formula  system  theory  remark  conduction band minimum below the vacuum level [eV]
BiSbSeTe2  sheet  DFT-PBEsol  doubtful  4.47